DFT results

Ta3Mn (P4/mmm) / DFT-HSE06 / density of states within about 0.4 eV of the Fermi energy: 0.516 states/eV per atom